[rev-vdW-DF2] adsorbed AlCl on Rh(211) (remark: this method missed its lab check): adsorption energy (negative values indicate binding) = -4.04 eV, formation energy w.r.t. Al(s) + HCl(g) + H2(g) = -3.65 eV
[RPBE-D3//r2SCAN+rVV10] PH3 adsorbed on hydroxylated monoclinic HfO2(-111) with 2.3 × 10¹⁴ terminal and 2.3 × 10¹⁴ bridging OH per cm², intact molecule, surface coverage 0.76 nm^-2 (remark: not checked against measurements): E_ads (negative for stable adsorption) = -0.66 eV